{"compound": "Mo(110) (clean surface)", "system": "reaction [C7H15F3NSi]* + MoCl5 → Cl* + [C7H15F3NSi]MoCl4* at a full inhibitor layer of (dimethylamino)dimethyl(3,3,3-trifluoropropyl)silane (bound by SiMe2(C2H4CF3)(NMe2) → SiC7H15NF3* + ½ H2; 2.0 per nm²), 10 Pa gas pressure, 1.54 nm² cell", "method": "transition-state theory on rev-vdW-DF2//r²SCAN+rVV10", "remark": "not checked against measurements; from a constrained structure, not a true saddle; the adsorbed precursor is ionized, so this holds only at about one per cell; the top may be a constrained point on the way into the layer; with estimated vibrations", "log10 of the site-normalised net rate (s⁻¹) at 250 °C, parallel reactions not considered": 4.1, "log10 of the site-normalised net rate (s⁻¹) at 400 °C, parallel reactions not considered": 4.1, "log10 of the site-normalised net rate (s⁻¹) at 550 °C, parallel reactions not considered": 4.0}
{"compound": "Co(0001) (clean) vs. a-SiO₂ (4.1 OH nm⁻²)", "system": "initial uptake of dicobalt hexacarbonyl tert-butylacetylene with no inhibitor, P_prec = 10 Pa", "method": "transition-state theory on r²SCAN+rVV10 (no better than guessing on published processes)", "remark": "this method missed its lab check on sticking probabilities; first steps on ideal surfaces, not a film's selectivity; one patch of a glass that a learned potential made; the slab has a lower form; this approach missed its lab check on selectivity; uptake on Co(0001) may be too high; uptake on SiO2 is rough", "log10 of the uptake rate ratio of Co(0001) to SiO₂ at 250 °C": 11.8, "log10 of the uptake rate ratio of Co(0001) to SiO₂ at 350 °C": 10.6}
{"compound": "amorphous Al₂O₃ with 7.2×10¹⁴ OH/cm²", "system": "reaction O-[C10H23Si]* + MoO2Cl2 → O-MoOCl2(O[C10H23Si])* at a full inhibitor layer of (dimethylamino)dimethyl(octyl)silane (bound by SiMe2(nOct)(NMe2) + H* → SiC10H23* + C2H7N; 2.7 per nm²), 10 Pa gas pressure, 1.11 nm² cell", "method": "transition-state theory on optB88-vdW//r²SCAN+rVV10", "remark": "not checked against measurements; an unconfirmed saddle; one patch of a glass that a learned potential made; the slab has a lower form; with estimated vibrations", "base-10 logarithm of the unimolecular rate constant from the adsorbed state in s⁻¹ at 400 °C": 0.1}
{"compound": "Pt(111) (clean surface)", "system": "reaction Ru(acac)2(CO)2 → Ru(acac)(CO)2* + acac* (Ru(acac)2(CO)2 = bis(acetylacetonato)dicarbonylruthenium), A = 1.67 nm² per cell", "method": "RPBE//r²SCAN+rVV10", "remark": "r2SCAN+rVV10 missed its lab check on barriers; a higher saddle may lie on the way; its electronic state is in doubt; the saddle may be that of another motion", "saddle-point energy relative to the isolated reactants [eV]": 1.75}
{"compound": "W(110) (clean surface)", "system": "HfCl4 adsorbed on a full inhibitor layer of phenylphosphonic acid (bound by PhPO3H2 → PC6H6O3* + ½ H2; 2.0 per nm²), A = 1.48 nm² per cell", "method": "optB88-vdW//r²SCAN+rVV10", "remark": "not checked against measurements", "molecular ΔE_ads (negative for binding) [eV]": -1.33}
{"compound": "Cu(111) (clean surface)", "system": "reaction HfI4 → HfI3* + I* at a full inhibitor layer of butylphosphonic acid (bound by BuPO3H2 → PC4H10O3* + ½ H2; 5.4 per nm²), less one molecule per cell,, 10 Pa gas pressure, 1.48 nm² cell", "method": "transition-state theory on r²SCAN+rVV10", "remark": "not checked against measurements; a lower path may exist; from a constrained structure, not a true saddle; the inhibitors move aside, over an unknown barrier; the reference layer relaxed to a lower form; the top may be a constrained point on the way into the layer; with estimated vibrations", "lg(A/s⁻¹) for the forward reaction of the adsorbed reactant, T = 250 °C": 12.1, "base-10 logarithm of the unimolecular rate constant from the adsorbed state in s⁻¹ at 250 °C": -8.4}
{"compound": "TiN(111), with a full layer of O in the places of the next N, and H on one O in three", "system": "reaction O-H* + Ru(PhEt)(Et-chd) → O-Ru(Et-chd)(PhEt·H)* (Ru(PhEt)(Et-chd) = (1-ethyl-1,4-cyclohexadiene)(ethylbenzene)ruthenium), 0.93 nm² cell, gas at 10 Pa", "method": "transition-state theory on optB88-vdW//r²SCAN+rVV10", "remark": "r2SCAN+rVV10 missed its lab check on sticking probabilities; a higher saddle may lie on the way; a structure isn't fully relaxed; crowded by its periodic images; with estimated vibrations", "base-10 logarithm of the unimolecular rate constant from the adsorbed state in s⁻¹ at 250 °C": -2.2}
{"compound": "H-passivated 4H-SiC(0001) with one H atom per top-layer Si", "system": "methoxo(methyl)bis(methylcyclopentadienyl)hafnium adsorbed, 10 Pa gas pressure, 0.98 nm² cell", "method": "transition-state theory on HSE06-D3(BJ)//r²SCAN+rVV10", "remark": "not checked against measurements; on the hexagonally stacked one of this polytype's two terraces", "common logarithm of the fraction of sites occupied by the intact molecule at equilibrium at 250 °C, disregarding reactions": -7.0}
{"compound": "hydroxylated (1̄11) surface of monoclinic ZrO₂, with 4.5 bridging OH groups per nm²", "system": "reaction [C4H9S]* + MoO2Cl2 → Cl* + [C4H9S]MoO2Cl* at a full inhibitor layer of butanethiol (bound by BuSH + OH* → C4H9S* + H2O; 3.0 per nm²), A = 1.33 nm² per cell", "method": "HSE06-D3(BJ)//r²SCAN+rVV10", "remark": "not checked against measurements; in the adsorbed product the ligand only bridges to the surface", "reaction energy to the adsorbed products, relative to the separated reactants [eV]": -2.52}
{"compound": "amorphous HfO₂ with 6.7×10¹⁴ OH/cm²", "system": "HfCl4 adsorbed on a full inhibitor layer of phenylphosphonic acid (bound by PhPO3H2 + OH* → PC6H5O3* + H* + H2O; 3.3 per nm²), less one molecule per cell,, 10 Pa gas pressure, 1.19 nm² cell", "method": "transition-state theory on rev-vdW-DF2//r²SCAN+rVV10", "remark": "not checked against measurements; one patch of a glass that a learned potential made; with estimated vibrations", "common logarithm of the fraction of sites occupied by the intact molecule at equilibrium at 250 °C, disregarding reactions": -1.7}
{"compound": "amorphous TiO₂ with 4.1×10¹⁴ OH/cm²", "system": "reaction Ru(acac)2(CO)2 → RuC12H14O6* (in which its C bonds to the surface's O; Ru(acac)2(CO)2 = bis(acetylacetonato)dicarbonylruthenium), 10 Pa gas pressure, 1.46 nm² cell", "method": "transition-state theory on HSE06-D3(BJ)//r²SCAN+rVV10", "remark": "r2SCAN+rVV10 missed its lab check on sticking probabilities; a lower, reacted state exists; one patch of a glass that a learned potential made; the product can fall back, so it assumes a further step that takes 1 s; with estimated vibrations", "log10 of the site-normalised net rate (s⁻¹) at 150 °C, parallel reactions not considered": -9.9, "log10 of the site-normalised net rate (s⁻¹) at 250 °C, parallel reactions not considered": -11.1, "log10 of the site-normalised net rate (s⁻¹) at 350 °C, parallel reactions not considered": -12.1, "log10 of the site-normalised net rate (s⁻¹) at 450 °C, parallel reactions not considered": -12.9}
{"compound": "Ru(0001) surface covered by disordered RuO₂ with 3.8 OH/nm² (Ru native-oxide model)", "system": "MoO2Br2 adsorbed, A = 1.57 nm² per cell", "method": "RPBE//r²SCAN+rVV10", "remark": "not checked against measurements; includes a change of the surface's moments; its electronic state is in doubt; one patch of a glass that a learned potential made; the adsorbed molecule has a nearly broken bond", "molecular ΔE_ads (negative for binding) [eV]": -0.09}
{"compound": "bare Ru(0001) versus hydroxylated hexagonal La2O3(0001), with 10.0 OH per nm²", "system": "initial uptake of RuO4 with no inhibitor, P_prec = 10 Pa", "method": "transition-state theory on rev-vdW-DF2//r²SCAN+rVV10 (no better than guessing on published processes)", "remark": "this method missed its lab check on sticking probabilities; first steps on ideal surfaces, not a film's selectivity; the limits are for a further step that takes 1 s or no time; the slab has a lower form; this approach missed its lab check on selectivity; uptake on Ru(0001) may be too high", "lower bound on log10(r_uptake on Ru(0001) / r_uptake on La₂O₃) at 150 °C": 0.8, "lower bound on log10(r_uptake on Ru(0001) / r_uptake on La₂O₃) at 250 °C": 1.5, "lower bound on log10(r_uptake on Ru(0001) / r_uptake on La₂O₃) at 350 °C": 1.9, "upper estimate of log10 of the uptake rate on Ru(0001) relative to La₂O₃ at 150 °C": 10.6, "upper estimate of log10 of the uptake rate on Ru(0001) relative to La₂O₃ at 250 °C": 11.9, "upper estimate of log10 of the uptake rate on Ru(0001) relative to La₂O₃ at 350 °C": 12.8}
{"compound": "Ru(0001) (clean surface)", "system": "inhibitor layer of (dimethylamino)dimethyl(octyl)silane (bound by SiMe2(nOct)(NMe2) → SiC12H28N* + ½ H2), supercell area 1.57 nm², surface density 0.6 molecules per nm²", "method": "r²SCAN+rVV10", "fraction of surface area covered by the molecules' vdW spheres": 0.50, "largest opening diameter [Å]": 6.8, "mean height of the topmost atoms of the molecules above the surface [Å]": 5.4}
{"compound": "Cu₂O(100) with a bridging OH density of 5.6 nm⁻², as a model of the native oxide on Cu", "system": "reaction O-[C6H11]* + Ru(EtCp)2 → O-Ru(EtCp)* + [C6H11]EtCp (Ru(EtCp)2 = bis(ethylcyclopentadienyl)ruthenium) at a full inhibitor layer of 3-hexyne (bound by hexyne + H* → C6H11*; 2.8 per nm²), less one molecule per cell,, A = 1.43 nm² per cell", "method": "rev-vdW-DF2//r²SCAN+rVV10", "remark": "not checked against measurements; from a constrained structure, not a true saddle", "saddle-point energy relative to the isolated reactants [eV]": 2.99, "activation energy from the adsorbed state [eV]": 3.92}
{"compound": "hydroxylated rutile SnO₂(110) (4.7 terminal and 4.7 bridging OH per nm²)", "system": "HfCl4 adsorbed, A = 1.29 nm² per cell", "method": "rev-vdW-DF2//r²SCAN+rVV10", "remark": "not checked against measurements; sensitive to the slab's thickness", "molecular ΔE_ads (negative for binding) [eV]": -1.42}
{"compound": "Si0.5Ge0.5(100)-(2×1), with one H on each dimer atom", "system": "reaction Ge-H* + MoCl5 → Ge-Cl* + MoHCl4, 1.22 nm² cell", "method": "HSE06-D3(BJ)//r²SCAN+rVV10", "remark": "r2SCAN+rVV10 missed its lab check on barriers; one random arrangement of the alloy", "activation energy from the adsorbed state [eV]": 0.62, "saddle-point energy relative to the isolated reactants [eV]": -0.46}
{"compound": "low-cristobalite SiO₂(101) carrying 4.9 surface-bound NH₂ species per nm²", "system": "MoOCl4 adsorbed, 10 Pa gas pressure, 1.63 nm² cell", "method": "transition-state theory on optB88-vdW//r²SCAN+rVV10", "remark": "not checked against measurements; the slab has a lower form; the surface is metastable, as it has a lower form", "common logarithm of the fraction of sites occupied by the intact molecule at equilibrium at 250 °C, disregarding reactions": -1.9}
{"compound": "amorphous MoO3 with 4.1 OH per nm² (a model of molybdenum's native oxide), carrying the product of O-H* + Ru(acac)2(CO)2 → O-Ru(acac)(CO)2* + Hacac", "system": "H2 adsorbed, A = 1.46 nm² per cell", "method": "transition-state theory on optB88-vdW//r²SCAN+rVV10", "remark": "not checked against measurements; one patch of a glass that a learned potential made; the precursor's own reaction is doubtful", "log10 of the first-order rate constant for molecular desorption in s⁻¹ at 150 °C": 12.9, "log10 of the first-order rate constant for molecular desorption in s⁻¹ at 250 °C": 12.8, "log10 of the first-order rate constant for molecular desorption in s⁻¹ at 350 °C": 12.8, "log10 of the first-order rate constant for molecular desorption in s⁻¹ at 450 °C": 12.7}
{"compound": "H/Si(110) (1 H on each first-layer Si)", "system": "reaction MoOCl4 → MoOCl3* + Cl* (opening one of the surface's Si-Si bonds), A = 1.25 nm² per cell", "method": "rev-vdW-DF2//r²SCAN+rVV10", "remark": "r2SCAN+rVV10 missed its lab check on barriers; a higher saddle may lie on the way; a spin crossing wasn't calculated; an approximate top, which may be no true saddle; an electron probably moves on adsorption; its electronic state is in doubt", "activation energy from the adsorbed state [eV]": 1.67}
{"compound": "(0001) surface of wurtzite CoO bearing 5.7 bridging OH groups per square nanometre, representing cobalt native oxide", "system": "reaction Hf(NO3)4 → Hf(NO3)3* + NO3*, A = 1.40 nm² per cell", "method": "r²SCAN+rVV10", "remark": "this method missed its lab check on barriers; a lower path may exist", "saddle-point energy relative to the isolated reactants [eV]": -2.13}
{"compound": "amorphous Ta₂O₅ surface with an OH density of 4.7 nm⁻² and chemisorbed O-MoO₂(acac)* formed when MoO₂(acac)2 reacts at O-H* and releases Hacac", "system": "reaction MoO2(acac)* + H2 → MoHO2* + Hacac, A = 1.27 nm² per cell", "method": "optB88-vdW//r²SCAN+rVV10", "remark": "not checked against measurements; one patch of a glass that a learned potential made; the precursor's own reaction is doubtful; the reference surface relaxed to a lower form; the slab has a lower form", "activation energy from the adsorbed state [eV]": 1.40, "saddle-point energy relative to the isolated reactants [eV]": 1.27, "reaction energy to the adsorbed products, relative to the separated reactants [eV]": 0.14, "reaction energy to the fully separated products, referenced to the separated reactants [eV]": 1.86, "by-product desorption energy [eV]": 1.72}
{"compound": "bare Rh(111)", "system": "reaction Ru(EtCp)2 → Ru(EtCp)* + EtCp* (Ru(EtCp)2 = bis(ethylcyclopentadienyl)ruthenium) at a full inhibitor layer of butanethiol (bound by BuSH → C4H9S* + ½ H2; 7.0 per nm²), 0.99 nm² cell, gas at 10 Pa", "method": "transition-state theory on rev-vdW-DF2//r²SCAN+rVV10", "remark": "not checked against measurements; a surface atom is drawn up, over an unknown barrier; from a constrained structure, not a true saddle; its electronic state is in doubt; r2SCAN+rVV10's magnetism here may be an artefact; the final products' energy is unknown; the top may be a constrained point on the way into the layer; with estimated vibrations", "log10 of the site-normalised net rate (s⁻¹) at 150 °C, parallel reactions not considered": -55.9, "log10 of the site-normalised net rate (s⁻¹) at 250 °C, parallel reactions not considered": -45.5, "log10 of the site-normalised net rate (s⁻¹) at 350 °C, parallel reactions not considered": -38.3}